crystal; space group; case; method; result
Ti2IrPtCu2Al2; P-4m2; neutral Pt vacancy, 32-atom cell; PBEsol; density of states within about 0.4 eV of the Fermi level 0.596 states/eV per atom
Mg4FeRh5; P4/mmm; platinum dopant on a rhodium site (site 2 of 3), Pt doping level: 20%; LDA; "density of states within about 0.4 eV of the Fermi level 0.733 states/eV per atom; spin polarisation near the Fermi level -18.92 %; net spin moment of the cell 4.038 μB; largest spin moment on one atom 3.041 μB"
Zr4NbAu3; P4/mmm; hafnium dopant on a niobium site, 1 in every 4 substituted; r2SCAN; density of states within about 0.4 eV of the Fermi level 0.935 states/eV per atom
Sc3Cu3SiGe2; P31m; gold dopant on a copper site, 1 in every 9 substituted; HSE12; density of states within about 0.4 eV of the Fermi level 0.108 states/eV per atom